Calculated properties

* the reaction (Cp)* → cyclo[CCHCHCHCH]* + H* on Al-terminated NiAl(100): harmonic transition-state theory on rev-vdW-DF2 (remark: this method missed its lab check on barriers; a much lower path may exist) decadic logarithm of the forward rate coefficient in s⁻¹ at 200 °C -2.0, decadic logarithm of the forward rate coefficient in s⁻¹ at 300 °C 0.6, decadic logarithm of the forward rate coefficient in s⁻¹ at 400 °C 2.5, log10 of the site-normalized backward rate constant in s⁻¹ at unit coverages, 300 °C 0.9
* reaction Mo((CH3)3CN)2Cl2* → Mo((CH3)3CN)2Cl* + Cl* on Mo(110) precovered with 3.4 C2H5 per nm², 1.75 nm² cell: harmonic transition-state theory on r2SCAN+rVV10//rev-vdW-DF2 (remark: the same calculation in rev-vdW-DF2 missed its lab check on clean surfaces' barriers; it may split as it lands; the saddle has no imaginary mode on a rigid slab; may be too fast, as any rise to the separated fragments isn't counted) decadic logarithm of the forward rate coefficient in s⁻¹ at 200 °C 11.6, decadic logarithm of the forward rate coefficient in s⁻¹ at 300 °C 11.7, decadic logarithm of the forward rate coefficient in s⁻¹ at 400 °C 11.8
* the reaction Ni(CH2CHCH2)2* + H* → Ni(CH2CHCH2)* + CH3CHCH2* on Al-terminated Ni2Al3(10-11): harmonic transition-state theory on optB88-vdW//rev-vdW-DF2 (remark: the same calculation in rev-vdW-DF2 missed its lab check on barriers; a lower path, on which other bonds change too, may exist; an earlier saddle may be higher) base-10 logarithm of the per-site forward rate constant in s⁻¹ at 200 °C and unit coverages -2.1, base-10 logarithm of the per-site forward rate constant in s⁻¹ at 300 °C and unit coverages 0.5, base-10 logarithm of the per-site forward rate constant in s⁻¹ at 400 °C and unit coverages 2.4, log10 of the site-normalized backward rate constant in s⁻¹ at unit coverages, 300 °C -4.7
* reaction IrCp(CO)2* → Ir(cyclo[CCHCHCHCH])(CO)2* + H* on Ir(111) precovered with 3.7 NH per nm², 1.61 nm² cell: harmonic transition-state theory on rev-vdW-DF2 (remark: this method missed its lab check on clean surfaces' barriers; an adsorbate's ring lies on the surface, and has nearly left its metal; the layer has a lower arrangement that the search missed; the layer rearranges into a higher form than its reference, and a lower one may exist; the search may have missed a lower arrangement of the layer; may be too fast, as any rise to the separated fragments isn't counted) decadic logarithm of the forward rate coefficient in s⁻¹ at 200 °C 5.2, decadic logarithm of the forward rate coefficient in s⁻¹ at 300 °C 6.6, decadic logarithm of the forward rate coefficient in s⁻¹ at 400 °C 7.6
* reaction Hf(CpH)(NH2)* → Hf(CpH)* + NH2* on Hf/N-terminated HfN(100): harmonic transition-state theory on RPBE//rev-vdW-DF2 decadic logarithm of the forward rate coefficient in s⁻¹ at 200 °C 0.0, decadic logarithm of the forward rate coefficient in s⁻¹ at 300 °C 2.2, decadic logarithm of the forward rate coefficient in s⁻¹ at 400 °C 3.8, log10 of the site-normalized backward rate constant in s⁻¹ at unit coverages, 300 °C 11.3
* dissociation of adsorbed SiH3CH3 into adsorbed SiH2CH3 and H on the Cl-covered, Si-terminated NbSi2(10-12) surface (9.1 Cl nm⁻²), 1.53 nm² cell: harmonic transition-state theory on optB88-vdW//rev-vdW-DF2 (remark: the same calculation in rev-vdW-DF2 missed its lab check on clean surfaces' barriers; the surface itself rearranges; an adsorbed state may be short-lived; the layer has a lower arrangement that the search missed; the layer rearranges into a higher form than its reference, and a lower one may exist; the search may have missed a lower arrangement of the layer; may include a further rebuilding of the surface; the barrier may be far too high, as the top wasn't joined to the reactant; getting through the layer probably has a higher barrier; no saddle, as the path falls straight to the products) decadic logarithm of the forward rate coefficient in s⁻¹ at 200 °C 3.5, decadic logarithm of the forward rate coefficient in s⁻¹ at 300 °C 4.7, decadic logarithm of the forward rate coefficient in s⁻¹ at 400 °C 5.5
* elementary step WOCl4* → WCl4* + O* on the Si termination of tetragonal WSi2(112) at 5.6 nm⁻² I precoverage, 1.24 nm² cell: harmonic transition-state theory on RPBE//rev-vdW-DF2 (remark: the surface itself rearranges; the layer rearranges into a higher form than its reference, and a lower one may exist; the layer has a lower arrangement that the search missed; the barrier may be too high, as the path starts above the reactants' lowest state; may include a further rebuilding of the surface; may be too fast, as any rise to the separated fragments isn't counted; the reactant is unbound in this method, so this means little) decadic logarithm of the forward rate coefficient in s⁻¹ at 200 °C 2.4, decadic logarithm of the forward rate coefficient in s⁻¹ at 300 °C 4.2, decadic logarithm of the forward rate coefficient in s⁻¹ at 400 °C 5.4
* the reaction Si3H8* → SiH3SiHSiH3* + H* on Co/Si-terminated CoSi(100) precovered with 3.4 CO per nm², 1.17 nm² cell: harmonic transition-state theory on RPBE//rev-vdW-DF2 (remark: it may split as it lands; the barrier may be too low, as DFT didn't follow the whole path) decadic logarithm of the forward rate coefficient in s⁻¹ at 200 °C 13.0, decadic logarithm of the forward rate coefficient in s⁻¹ at 300 °C 13.1, decadic logarithm of the forward rate coefficient in s⁻¹ at 400 °C 13.1
* *CHCHCCHCH2CHC + *O → *CCHCH2CHCCHC + *OH on Pt(111): harmonic transition-state theory on optB88-vdW//rev-vdW-DF2 (remark: the same calculation in rev-vdW-DF2 missed its lab check on barriers) base-10 logarithm of the per-site forward rate constant in s⁻¹ at 200 °C and unit coverages -2.8, base-10 logarithm of the per-site forward rate constant in s⁻¹ at 300 °C and unit coverages 0.0, base-10 logarithm of the per-site forward rate constant in s⁻¹ at 400 °C and unit coverages 2.0, log10 of the site-normalized backward rate constant in s⁻¹ at unit coverages, 300 °C 2.2
* the reaction Cu(acac)2* → Cu(acac)* + acac* on Al/Cu-terminated η2-CuAl(001) (axes b < c < a), acac: acetylacetonate: harmonic transition-state theory on RPBE//rev-vdW-DF2 (remark: it probably has a faster way to split) decadic logarithm of the forward rate coefficient in s⁻¹ at 200 °C 13.0, decadic logarithm of the forward rate coefficient in s⁻¹ at 300 °C 13.1, decadic logarithm of the forward rate coefficient in s⁻¹ at 400 °C 13.1, log10 of the site-normalized backward rate constant in s⁻¹ at unit coverages, 300 °C 6.7, base-10 logarithm of the reactive sticking coefficient at 300 °C 0.0
* the reaction HCOOH* → HCO* + OH* on Rh(211) precovered with 1.7 (Cp) per nm², 1.78 nm² cell: harmonic transition-state theory on rev-vdW-DF2 (remark: this method missed its lab check on clean surfaces' barriers; the search may have missed a lower arrangement of the layer) decadic logarithm of the forward rate coefficient in s⁻¹ at 200 °C 5.8, decadic logarithm of the forward rate coefficient in s⁻¹ at 300 °C 6.9, decadic logarithm of the forward rate coefficient in s⁻¹ at 400 °C 7.7, log10 of the site-normalized backward rate constant in s⁻¹ at unit coverages, 300 °C 1.8
* dehydrogenation of CH3CH2OH* to CH3CH2O* by adsorbed N,N'-dimethylacetamidinate to form the adsorbed amidine on Co(0001), HMe-amd: N,N'-dimethylacetamidine, Me-amd: N,N'-dimethylacetamidinate: harmonic transition-state theory on RPBE//rev-vdW-DF2 base-10 logarithm of the per-site forward rate constant in s⁻¹ at 200 °C and unit coverages 8.9, base-10 logarithm of the per-site forward rate constant in s⁻¹ at 300 °C and unit coverages 9.3, base-10 logarithm of the per-site forward rate constant in s⁻¹ at 400 °C and unit coverages 9.6, log10 of the site-normalized backward rate constant in s⁻¹ at unit coverages, 300 °C 11.2
* reaction Ru(CH2CHCHCH2)(PhEt)* + O* → Ru(PhEt)* + CH2CHCHCH2O* on Ru(0001) precovered with 7.5 O per nm², 1.59 nm² cell, PhEt: ethylbenzene: harmonic transition-state theory on optB88-vdW//rev-vdW-DF2 (remark: the same calculation in rev-vdW-DF2 missed its lab check on clean surfaces' barriers; an adsorbate's ring lies on the surface, and has nearly left its metal; an adsorbed state may be short-lived; the barrier may be far too high, as the path may not begin at the reactant's lowest pose; only an estimate, as no saddle converged; may be too fast, as any rise to the separated fragments isn't counted) base-10 logarithm of the per-site forward rate constant in s⁻¹ at 200 °C and unit coverages -8.1, base-10 logarithm of the per-site forward rate constant in s⁻¹ at 300 °C and unit coverages -4.2, base-10 logarithm of the per-site forward rate constant in s⁻¹ at 400 °C and unit coverages -1.5
* reaction Co(iPr-dad)* → Co(CH3CH(CH3)NCHCNCH(CH3)CH3)* + H* on Co/Si-terminated CoSi2(110), iPr-dad: 1,4-diisopropyl-1,4-diazabutadiene: harmonic transition-state theory on r2SCAN+rVV10//rev-vdW-DF2 (remark: the same calculation in rev-vdW-DF2 missed its lab check on barriers; the barrier may be too low, as DFT didn't follow the whole path; the barrier may be far too high, as the path may not begin at the reactant's lowest pose) decadic logarithm of the forward rate coefficient in s⁻¹ at 200 °C 5.8, decadic logarithm of the forward rate coefficient in s⁻¹ at 300 °C 7.3, decadic logarithm of the forward rate coefficient in s⁻¹ at 400 °C 8.3, log10 of the site-normalized backward rate constant in s⁻¹ at unit coverages, 300 °C 7.4
* the reaction SiHCl3* → SiCl3* + H* on Si/Ti-terminated Ti5Si3(0001): harmonic transition-state theory on r2SCAN+rVV10//rev-vdW-DF2 (remark: the same calculation in rev-vdW-DF2 missed its lab check on barriers; run without spin, with rev-vdW-DF2's change with spin added; the program warned about an electronic state; it probably has a faster way to split) decadic logarithm of the forward rate coefficient in s⁻¹ at 200 °C 9.7, decadic logarithm of the forward rate coefficient in s⁻¹ at 300 °C 10.2, decadic logarithm of the forward rate coefficient in s⁻¹ at 400 °C 10.6, log10 of the site-normalized backward rate constant in s⁻¹ at unit coverages, 300 °C -3.0, base-10 logarithm of the reactive sticking coefficient at 300 °C 0.0
* reaction Al(C2H5)(Cp)* → Al(C2H5)* + (Cp)* on Al/Sc-terminated Al3Sc(111): harmonic transition-state theory on optB88-vdW//rev-vdW-DF2 (remark: the same calculation in rev-vdW-DF2 missed its lab check on barriers) decadic logarithm of the forward rate coefficient in s⁻¹ at 200 °C 10.4, decadic logarithm of the forward rate coefficient in s⁻¹ at 300 °C 10.8, decadic logarithm of the forward rate coefficient in s⁻¹ at 400 °C 11.0, log10 of the site-normalized backward rate constant in s⁻¹ at unit coverages, 300 °C 3.7